* TiZr$_{3}$S$_{8}$ [#166]: r2SCAN (remark: doubtful: the cell and its end members may not have kept one structure) energy relative to the composition-weighted average of TiS$_{2}$ and ZrS$_{2}$ in their Fd$\bar{3}$m forms 10.59 meV/atom
* ZrTiS4 [Imma]: r2SCAN (remark: doubtful: the cell and its end members may not have kept one structure) energy relative to the composition-weighted average of TiS$_{2}$ and ZrS$_{2}$ in their Fd$\bar{3}$m forms 14.10 meV/atom